{"compound": "cubic AlFeIrTi", "space_group": "F-43m, cubic", "system": "Mössbauer hyperfine parameters of 57Fe", "method": "r2SCAN", "isomer shift against α-iron (Fe) [mm/s]": 0.26, "quadrupole splitting (Fe) [mm/s]": 0.00}
{"compound": "trigonal FeP8W", "space_group": "P-31c, trigonal", "system": "Mössbauer hyperfine parameters of 57Fe", "method": "r2SCAN", "isomer shift against α-iron (Fe) [mm/s]": -0.03, "quadrupole splitting (Fe) [mm/s]": -0.20, "field gradient Vzz (Fe) [×10²¹ V/m²]": -1.18, "field gradient's asymmetry (Fe)": 0.00}